| compound | space group | functional | result |
|---|---|---|---|
| ZnSnSbBi | R3m, #160 | PET-OMat-S (machine-learned potential) | Voigt–Reuss–Hill shear modulus 14.49 GPa; VRH Young's modulus 38.28 GPa; C11 61.46 GPa; C12 32.15 GPa; C13 18.77 GPa; C33 60.06 GPa |
| Na2TlCl3 | Immm, #71 | DFT (PBEsol) | polycrystalline shear wave velocity 1.652 km/s; Debye temperature from elastic constants 186.3 K |